Compound; Space group; Case; Functional; Remark; Result
C-type lutetium pyrosilicate; -; Al_{Si}; HSE; -; "(0/−1) thermodynamic transition level above the valence band edge 1.21 eV; (0/−1) thermodynamic transition level below the conduction band edge 5.32 eV"
ZrCuSiAs-type LaZnAsO; -; Zr_{La}; HSE; -; "(+1/0) thermodynamic transition level above the valence band edge 1.31 eV; (+1/0) thermodynamic transition level below the conduction band edge 0.00 eV"
hexagonal Sr3SbBO3; P63/mmc; Sb_{O}; r²SCAN with HSE06 band edges; -; "(0/−1) thermodynamic transition level above the valence band edge 1.92 eV; (0/−1) thermodynamic transition level below the conduction band edge 1.01 eV"
monoclinic Cd2ZnTe3; Cc; In_{Cd}, position 4a, x/a = 0.0, y/b = 0.25, z/c = 0.5; DD-RSH-CAM; further charges may be stable; "(+1/−1) thermodynamic transition level above the valence band edge 2.10 eV; (+1/−1) thermodynamic transition level below the conduction band edge 0.08 eV"
monoclinic gallium(III) telluride; Cc; Zn_{Ga}, position 4a, x/a = 0, y/b = 0.09, z/c = 0; HSE; -; "(0/−1) thermodynamic transition level above the valence band edge 0.03 eV; (0/−1) thermodynamic transition level below the conduction band edge 1.32 eV"
monoclinic HfO2; P21/c; C on O's site next to interstitial Cu; HSE; "C_O–Cu_i(+5) may not be converged; the host may rearrange around C_O–Cu_i(+4); a level of C_O–Cu_i may be missing"; "(+5/+4) thermodynamic transition level above the valence band edge 2.48 eV; (+5/+4) thermodynamic transition level below the conduction band edge 3.20 eV"
Ga4SnS7; Pc; Ga vacancy, site 2a at 0.5 0.07 0.0; r²SCAN with HSE06 band edges; further charges may be stable; "(+3/+1) thermodynamic transition level above the valence band edge 0.30 eV; (+3/+1) thermodynamic transition level below the conduction band edge 2.94 eV; (+1/−1) thermodynamic transition level above the valence band edge 0.73 eV; (+1/−1) thermodynamic transition level below the conduction band edge 2.51 eV; (−2/−3) thermodynamic transition level above the valence band edge 1.91 eV; (−2/−3) thermodynamic transition level below the conduction band edge 1.33 eV"
GeSi2O6; C2/c; Cl on O's site, site 8f at 0.11 0.12 0.55; HSE; -; "(+1/0) thermodynamic transition level above the valence band edge 4.12 eV; (+1/0) thermodynamic transition level below the conduction band edge 2.51 eV; (0/−1) thermodynamic transition level above the valence band edge 4.51 eV; (0/−1) thermodynamic transition level below the conduction band edge 2.12 eV"